First-principles data

near-interface dangling-bond defect on a Si atom bonded to three O atoms, in SiO$_{2}$ on (001) silicon (model 4), 3.3 Å into the amorphous SiO2 from interface 1, total charge 0, reaction: Si• + HF → Si-F + H | HISS (remark: one path at one site in one model; the released atom ends up bonded, not free; the reactants have a lower arrangement; not checked against measurements) | initial-state energy relative to the isolated neutral dangling bond and gas-phase HF: 0.05 eV